We ran HSE12s on the point defect Se_Te (site 5 of 5) in La2Te5 (P21/m, No. 11) (1 out of 20) and found that its density of states within about 0.4 eV of the Fermi level is 0.198 states/eV per atom.

We ran MS1 on the point defect Au_Rh (site 2 of 2) in AlRh6V (P4/mmm, No. 123) (1 out of 24) and found that its density of states within about 0.4 eV of the Fermi level is 0.689 states/eV per atom.

When the point defect Au_Cu (site 3 of 3) in AgCu3Zn4 (P4/mmm, No. 123) (1 out of 12) is calculated with PET-OMAD-S (machine-learned potential), the substitution energy is -0.16 eV.

When a neutral Ge-on-Mo antisite in WMoGeSi3 (P4mm) (24-atom cell) is calculated with SCAN, the density of states within about 0.4 eV of the Fermi level is 0.287 states/eV per atom.

We ran DFT-PBEsol on the (100) surface of TbAu2Si2 (I4/mmm) (6.4 Å film) and found that its mean distance to the nearest neighbour is 2.570 Å, its distance between the film's outermost nuclei is 4.599 Å and its shortest distance between two atoms is 2.360 Å.

We ran r²SCAN+rVV10 on Zn substituting for Li in Li2MnBr4 (Cmmm) (1 in 8) and found that its theoretical widest gap near the Fermi level is 1.907 eV and its theoretical gap between filled and empty levels is 0.513 eV.

We ran DFT-PBEsol on the neutral point defect V_Be (site 2 of 4) in Be4CdTe8Zn3 (P3m1, No. 156) (48 atoms per supercell) (remark: doubtful) and found that its net spin moment of the cell is 0.272 μB and its largest spin moment on one atom is 0.029 μB.

When Ba2Bi3O2Sr4 (I4/mmm, No. 139) is calculated with MACE-MPA-0 (machine-learned potential), the shear modulus (Hill average) is 19.63 GPa, the Young's modulus (Hill average) is 48.03 GPa, the elastic constant C11 is 51.57 GPa, the elastic constant C12 is 22.44 GPa, the elastic constant C13 is 14.34 GPa and the elastic constant C33 is 54.91 GPa.

We ran HSE06+D3(BJ) on the neutral point defect V_S (next to 1 Nb and 2 Sn) in HfNb2S8Sn (P2/m, No. 10) (24-atom supercell, referenced to the pure elements) (remark: doubtful: it includes the strain energy of another functional's geometry) and found that its formation energy is 1.63 eV.

We ran DFT-r2SCAN on Sn2Ge5 (Cm) and found that its density of states within about 0.4 eV of the Fermi level is 0.062 states/eV per atom.

When the neutral point defect V_Ru in La2RuZn3 (R-3m, No. 166) (24 atoms per supercell) is calculated with DFT-r2SCAN, the mean outward shift of the defect site's first shell of neighbours is 0.031 Å and the largest shift of a host atom is 0.114 Å.

We ran r²SCAN+SOC on the point defect Ti_Hf in Hf2Zr7 (P-62m, No. 189) (1 out of 6) and found that its substitution energy is 0.07 eV.

We ran DFT-PBEsol on a (11-20)-oriented BiBr6CsSr surface (P312, No. 149) (d_slab = 7.6 Å) and found that its ionization potential is 6.36 eV.

When a neutral Rh vacancy (next to 4 Ga and 4 Sc) in ScRh4Ga3 (Pmmm) (32-atom cell) is calculated with DFT-r2SCAN, the density of states within about 0.4 eV of the Fermi level is 0.336 states/eV per atom.

We ran PET-MAD-S 1.6 (machine-learned potential) on NbAu2 (Cmcm) and found that its lowest optical phonon at the zone centre (negative if imaginary) is 69.87 cm⁻¹.

We ran DFT-r2SCAN on a film with its surfaces parallel to the (001) planes of Pd2Ti (thickness ≈ 9 Å) and found that its density of states within about 0.2 eV of the Fermi level is 0.918 states/eV per atom.

We ran r²SCAN+rVV10 on the point defect Fe_Hf in hafnia (P42/nmc, No. 137) (Fe doping level: 25%) and found that its net spin moment of the cell is 4 μB and its largest spin moment on one atom is 3.202 μB.

When Hf5AlSn2 (C2/c) is calculated with r²SCAN+SOC, the density of states within about 0.4 eV of the Fermi level is 0.767 states/eV per atom.

When the point defect W_Ta in AlB8Nb2Ta (P6/mmm, No. 191) (1 out of 4) is calculated with DFT (LDA), the density of states within about 0.4 eV of the Fermi level is 0.261 states/eV per atom.

We ran PET-OMat-S (machine-learned potential) on Sb substituting for Te in Mg2CdHgTe4 (I-4) (1 in 16) and found that its substitution energy is 1.46 eV.

When B3W2 (Imm2, No. 44) is calculated with DFT-PBEsol, the density of states within about 0.2 eV of the Fermi level is 0.259 states/eV per atom, the shear modulus (Hill average) is 238.2 GPa, the Young's modulus (Hill average) is 580.2 GPa, the Poisson's ratio (Hill average) is 0.218, the longitudinal speed of sound in a polycrystal is 6.912 km/s and the transverse speed of sound in a polycrystal is 4.150 km/s.

When the (110) surface of Ga3PAs2 (Cmc21) (11.6 Å film) is calculated with DFT-HSE06, the electron affinity is 3.60 eV.

We ran DFT-HSE06 on the neutral point defect V_Si (site 2 of 5) in Si5Sn2 (C2/m, No. 12) (42 atoms per supercell) and found that its theoretical gap between filled and empty levels is 0.000 eV.

We ran r²SCAN+rVV10 on CdS3Sn2 (Imm2, No. 44) and found that its volume is 25.0 Å³/atom.